When MgPd$_{2}$Au$_{3}$ (space group P-1) is calculated with r2SCAN, the states at the Fermi level is 0.31 per eV per atom.
When Pd$_{5}$Au$_{4}$In (space group P4/mmm) is calculated with r2SCAN, the states at the Fermi level is 0.29 per eV per atom.
When Y$_{2}$ScCu$_{2}$ (space group P4/mbm) is calculated with r2SCAN, the states at the Fermi level is 0.97 per eV per atom.
When Zr$_{2}$VPd$_{4}$As$_{4}$ (space group Pm) is calculated with r2SCAN, the states at the Fermi level is 0.33 per eV per atom.
We ran r2SCAN on Ni$_{2}$PtCu (space group I4/mmm) and found that its states at the Fermi level is 0.79 per eV per atom.
We ran r2SCAN on Hf$_{6}$ZnAl (space group P4/mmm) and found that its states at the Fermi level is 0.86 per eV per atom.
When YRhPt$_{4}$ (space group Cmmm) is calculated with r2SCAN, the states at the Fermi level is 0.56 per eV per atom.
We ran r2SCAN on YPd$_{15}$Bi$_{4}$ (space group P4/mmm) and found that its states at the Fermi level is 0.59 per eV per atom.
When La3IrPd2 (space group Cmmm) is calculated with r2SCAN, the states at the Fermi level is 0.54 per eV per atom.
We ran r2SCAN on Ag$_{3}$Zn (space group P6$_{3}$/mmc) and found that its states at the Fermi level is 0.24 per eV per atom.
When La$_{4}$Pt (space group I4/m) is calculated with r2SCAN, the states at the Fermi level is 0.77 per eV per atom.
When sillenite-type Bi$_{12}$VO$_{20}$ is calculated with r²SCAN+U, the states at the Fermi level is 0.22 per eV per atom.